| crystal | space group | method | remark | density [g/cm³] | mean distance to the nearest neighbour [Å] |
|---|---|---|---|---|---|
| GaPdCr6 | #200 | DFT (r2SCAN) | doubtful | 8.429 | 2.254 |